## rhombohedral BaPd2Al (R-3m, No. 166), Ga_Al center, 1 out of 8
GGA-PBEsol results
average DOS within approximately ±0.4 eV of the Fermi level: 0.455 states/eV per atom

## hexagonal La2Ni2GeSi (P-6m2, No. 187)
MS1 results
average DOS within approximately ±0.4 eV of the Fermi level: 0.884 states/eV per atom

## monoclinic La6GeTe3S2 (C2/m, No. 12)
HSE results
average DOS within approximately ±0.4 eV of the Fermi level: 0.372 states/eV per atom

## orthorhombic TaAsSe (Immm, No. 71)
HSE results
average DOS within approximately ±0.4 eV of the Fermi level: 0.311 states/eV per atom

## orthorhombic Pd2Au3In (Fddd, No. 70)
MGGAC results
average DOS within approximately ±0.4 eV of the Fermi level: 0.304 states/eV per atom

## monoclinic La2Ag2Al3 (C2/m, No. 12)
HSE12s results
average DOS within approximately ±0.4 eV of the Fermi level: 0.533 states/eV per atom

## AlB2-type magnesium diboride, Cu_Mg center, 4.17% Cu-doped
SCAN+rVV10 results
remark: doubtful: the k-mesh, or the interpolation on it, may be too coarse
average DOS within approximately ±0.4 eV of the Fermi level: 0.204 states/eV per atom

## tetragonal VPd6Sb (P4/mmm, No. 123), neutral C_i center, 32-atom host supercell
HSEsol results
average DOS within approximately ±0.4 eV of the Fermi level: 0.361 states/eV per atom
spin polarization around the Fermi energy: 23.45 %
net spin magnetisation per cell: 7.587 μ_B
maximum site-projected spin moment: 2.013 μ_B

## cubic V6PtIn (Pm-3, No. 200), neutral Va_In center, 32-atom host supercell
mBEEF results
average DOS within approximately ±0.4 eV of the Fermi level: 1.207 states/eV per atom

## orthorhombic WCo2Pt (Cmcm, No. 63)
LAK results
average DOS within approximately ±0.4 eV of the Fermi level: 0.902 states/eV per atom

## monoclinic TiAu4 (C2/m, No. 12), Sn_Au center, 1 out of 24
HISS results
average DOS within approximately ±0.4 eV of the Fermi level: 0.379 states/eV per atom

## Nb3V2N5 (P-6m2), P substituting for N (next to 3 Nb and 3 V), 1 in 20
rMS-RPBEl results
average DOS within approximately ±0.4 eV of the Fermi level: 0.197 states/eV per atom

## orthorhombic Pd14CuBi (Amm2, No. 38), neutral Cu_Pd center (site 2 of 7), 32-atom host supercell
r²SCAN results
average DOS within approximately ±0.4 eV of the Fermi level: 1.208 states/eV per atom

## orthorhombic Hf5Co2Sb (Fmmm, No. 69), Mo_Hf center (3-fold site), 1 out of 20
HSE12s results
average DOS within approximately ±0.4 eV of the Fermi level: 0.679 states/eV per atom

## rhombohedral Pd2Te3 (R-3m, No. 166), neutral Te_Pd center, 35-atom host supercell
r2SCAN+SOC results
average DOS within approximately ±0.4 eV of the Fermi level: 0.518 states/eV per atom

## orthorhombic NbW2Ta (Immm, No. 71)
r²SCAN results
average DOS within approximately ±0.4 eV of the Fermi level: 0.740 states/eV per atom
Voigt–Reuss–Hill shear modulus: 67.46 GPa
Young's modulus (Voigt–Reuss–Hill average): 185.7 GPa
Poisson's ratio (Hill): 0.376
longitudinal sound velocity vl (polycrystalline): 4.628 km/s
polycrystalline transverse sound velocity: 2.060 km/s